Crystal	Space group	System	Theory	Remark	Result
BiMg₂P₂Pb₂SbSr₂	Cm, monoclinic	in the Sr₂Ca₂Mg₂P₂BiSb lattice	GGA-PBEsol	doubtful	average electron effective mass 0.40 m_0
Ag₂Co₂Cu₃	R3m, rhombohedral	at a pressure of 9 GPa	DFT-LDA	-	net spin moment 0.42 μ_B/atom